First-principles data

With r2SCAN+rVV10, from the optical spectrum, we obtain for Ta4O5 [Cmmm] a Drude plasma frequency of 3.44 eV.
Calculations on Ag₁₂Ga₂Hg₃Mg₃ [R32, no. 155] (wavelength: 633, thickness: 10) with PBEsol, from the optical spectrum yield a Drude plasma frequency of 3.92 eV.
Calculations on Al₃MgSr₂ [P6₃/mmc, no. 194] with r2SCAN, from the optical spectrum yield a Drude plasma frequency of 4.28 eV.
Calculations on AsMgSbSr [P4/nmm, no. 129] with r2SCAN, from the optical spectrum yield a Drude plasma frequency of 4.54 eV.